## LiTiO2 in No. 123
LDA+U results
volume: 8.3 Å³/atom